formula  symmetry  theory  result
LiCdBO3  P-6  hybrid DFT (HSE06)  calculated least direct gap 4.26 eV
NaSrPt2H6  P4/mmm, #123  r2SCAN with the coupling to phonons  Sommerfeld coefficient γ in r2SCAN 4.76 mJ/(mol K²)
Cr3Ti2CN4  R-3m, #166  PET-OMat, Reuss's bound at 300 K (on a structure that the potential relaxed and DFT didn't)  Reuss bulk modulus at 300 K by a learned potential 197 GPa
LaScS2  R-3m, #166  r2SCAN+rVV10  volume 21 Å³ per atom
BaRh  R-3m  DFT (r2SCAN)  largest atomic moment 0.50 μB; magnetisation 0.11 T; size of the spin polarisation at Fermi level 63 %; lead of parallel spins over the best other order 25 meV per magnetic atom
NbW  Imma, #74  DFT-PBEsol  phonon-limited resistivity at 300 K along the best direction 4.46 μΩ cm; ratio of the highest to the lowest resistivity by direction 1.33; phonon-limited resistivity at 77 K by Ziman's formula 0.64 μΩ cm; rise of the phonon-limited resistivity with temperature at 300 K 0.373 % per K; Drude lifetime of the electrons at 300 K 17.4 fs; plasma energy in PBEsol 7.49 eV
MgGa2N2  R-3m  PBE0  energy of formation -0.6 eV per atom
Ba2HfNbN4  P4mm, #99  DFT (r2SCAN)  energy of formation -1.4 eV per atom